Calculated properties

Experiment gives ZnSe (phase not stated) a band gap of 2.7 eV (300 K, direct; zincblende and wurtzite not distinguished). When ZnSe (Fm-3m) is calculated with HSE06, the calculated band gap is 0.0 eV.
When AgNiSn2 (P-3m1) is calculated with PBEsol, the phonon-limited resistivity at 300 K is 9 μΩ cm.